Computed values

Q: What does RPBE//rev-vdW-DF2 give for MoO3_ads on molybdenum (321) (remark: the same calculation in rev-vdW-DF2 missed its lab check on binding energies)?
A: The G_ads (harmonic), 10 Pa, 200 °C is -4.47 eV, the G_ads (harmonic), 10 Pa, 300 °C is -4.19 eV and the G_ads (harmonic), 10 Pa, 400 °C is -3.91 eV.

Q: What does RPBE//rev-vdW-DF2 give for CH3CHCH2_ads on ruthenium (10-11) (remark: the same calculation in rev-vdW-DF2 missed its lab check on binding energies)?
A: The G_ads (harmonic), 10 Pa, 200 °C is 0.69 eV, the G_ads (harmonic), 10 Pa, 300 °C is 0.96 eV and the G_ads (harmonic), 10 Pa, 400 °C is 1.22 eV.

Q: What does optB88-vdW//rev-vdW-DF2 give for AlH(CH3)I on Al-terminated θ-CuAl2(001) (remark: the same calculation in rev-vdW-DF2 missed its lab check on binding energies)?
A: The G_ads (harmonic), 10 Pa, 200 °C is -0.55 eV, the G_ads (harmonic), 10 Pa, 300 °C is -0.28 eV and the G_ads (harmonic), 10 Pa, 400 °C is -0.01 eV.

Task: estimate the optB88-vdW//rev-vdW-DF2 result for the cyclic adsorbate cyclo[C(CH3)CH2CH2CH2CH] on an Ir(211) slab (remark: the same calculation in rev-vdW-DF2 missed its lab check on binding energies).
Answer: G_ads (harmonic), 10 Pa, 200 °C -0.85 eV, G_ads (harmonic), 10 Pa, 300 °C -0.57 eV and G_ads (harmonic), 10 Pa, 400 °C -0.29 eV

Task: estimate the r2SCAN+rVV10//rev-vdW-DF2 result for TaF3 on Al-terminated Al3Ta(110) (remark: the same calculation in rev-vdW-DF2 missed its lab check on binding energies).
Answer: G_ads (harmonic), 10 Pa, 200 °C -2.28 eV, G_ads (harmonic), 10 Pa, 300 °C -2.01 eV and G_ads (harmonic), 10 Pa, 400 °C -1.74 eV

Q: What does optB88-vdW//rev-vdW-DF2 give for CH3CN(ads) on the mixed Ni–Si termination of NiSi(010) (unit cell edges b < a < c) (remark: the same calculation in rev-vdW-DF2 missed its lab check on binding energies)?
A: The G_ads (harmonic), 10 Pa, 200 °C is -0.47 eV, the G_ads (harmonic), 10 Pa, 300 °C is -0.21 eV and the G_ads (harmonic), 10 Pa, 400 °C is 0.04 eV.

Q: What does r2SCAN+rVV10//rev-vdW-DF2 give for Al(CH3)2Cl adsorbed at the Al-terminated γ-TiAl(110) surface (remark: the same calculation in rev-vdW-DF2 missed its lab check on binding energies; the slab's lower magnetic state isn't used)?
A: The G_ads (harmonic), 10 Pa, 200 °C is -0.11 eV, the G_ads (harmonic), 10 Pa, 300 °C is 0.17 eV and the G_ads (harmonic), 10 Pa, 400 °C is 0.45 eV.

Q: What does RPBE//rev-vdW-DF2 give for AlF3 on Al-terminated Al3Ti(110) (remark: the same calculation in rev-vdW-DF2 missed its lab check on binding energies)?
A: The G_ads (harmonic), 10 Pa, 200 °C is -0.32 eV, the G_ads (harmonic), 10 Pa, 300 °C is -0.06 eV and the G_ads (harmonic), 10 Pa, 400 °C is 0.19 eV.

Task: estimate the rev-vdW-DF2 result for a MoF4 surface species on tetragonal MoSi2(110) with Mo and Si in the outermost layer (remark: this method missed its lab check on binding energies).
Answer: G_ads (harmonic), 10 Pa, 200 °C -2.54 eV, G_ads (harmonic), 10 Pa, 300 °C -2.24 eV and G_ads (harmonic), 10 Pa, 400 °C -1.94 eV

Task: estimate the r2SCAN+rVV10//rev-vdW-DF2 result for H2O adsorbed on (10-11)-oriented ε-TaN terminated by nitrogen atoms (remark: the same calculation in rev-vdW-DF2 missed its lab check on binding energies).
Answer: G_ads (harmonic), 10 Pa, 200 °C -0.31 eV, G_ads (harmonic), 10 Pa, 300 °C -0.09 eV and G_ads (harmonic), 10 Pa, 400 °C 0.14 eV

Q: What does optB88-vdW//rev-vdW-DF2 give for HN(CH3)2 on the silicon-terminated IrSi(011) surface, Miller index referred to axes b < a < c (remark: the same calculation in rev-vdW-DF2 missed its lab check on binding energies)?
A: The G_ads (harmonic), 10 Pa, 200 °C is -0.37 eV, the G_ads (harmonic), 10 Pa, 300 °C is -0.12 eV and the G_ads (harmonic), 10 Pa, 400 °C is 0.14 eV.

Task: estimate the RPBE//rev-vdW-DF2 result for IrF4/IrAl(110) with mixed Al/Ir termination (remark: the same calculation in rev-vdW-DF2 missed its lab check on binding energies).
Answer: G_ads (harmonic), 10 Pa, 200 °C -2.16 eV, G_ads (harmonic), 10 Pa, 300 °C -1.86 eV and G_ads (harmonic), 10 Pa, 400 °C -1.58 eV

Task: estimate the optB88-vdW//rev-vdW-DF2 result for SiI3CH3 adspecies on the Si termination of tetragonal WSi2(112) (remark: the same calculation in rev-vdW-DF2 missed its lab check on binding energies).
Answer: G_ads (harmonic), 10 Pa, 200 °C 0.46 eV, G_ads (harmonic), 10 Pa, 300 °C 0.73 eV and G_ads (harmonic), 10 Pa, 400 °C 1.00 eV

Task: estimate the r2SCAN+rVV10//rev-vdW-DF2 result for Al(CH2CHCH2)(CH3)2/NiAl(110) with mixed Al/Ni termination (remark: the same calculation in rev-vdW-DF2 missed its lab check on binding energies).
Answer: G_ads (harmonic), 10 Pa, 200 °C -0.20 eV, G_ads (harmonic), 10 Pa, 300 °C 0.09 eV and G_ads (harmonic), 10 Pa, 400 °C 0.38 eV

Task: estimate the optB88-vdW//rev-vdW-DF2 result for (CH3)2NNH2_ads on tungsten (110) (remark: the same calculation in rev-vdW-DF2 missed its lab check on binding energies).
Answer: G_ads (harmonic), 10 Pa, 200 °C -0.49 eV, G_ads (harmonic), 10 Pa, 300 °C -0.21 eV and G_ads (harmonic), 10 Pa, 400 °C 0.06 eV

Task: estimate the r2SCAN+rVV10//rev-vdW-DF2 result for HCN/CoAl(110) with mixed Al/Co termination (remark: the same calculation in rev-vdW-DF2 missed its lab check on binding energies; the slab's lower magnetic state isn't used).
Answer: G_ads (harmonic), 10 Pa, 200 °C -1.41 eV, G_ads (harmonic), 10 Pa, 300 °C -1.15 eV and G_ads (harmonic), 10 Pa, 400 °C -0.89 eV